rev-vdW-DF2//r2SCAN+rVV10 gives the reaction GaCl3(g) → GaCl2* + Cl* (dissociative adsorption) at the two atoms of one dimer (bare Si and bare Si) on otherwise Cl-passivated Si(001)-2×1 surface (surface supercell of 2.36 nm²) (remark: not checked against measurements) a reactant adsorption energy (negative if bound) of -1.01 eV and a reaction energy ΔE, separated reactants → product of -2.23 eV.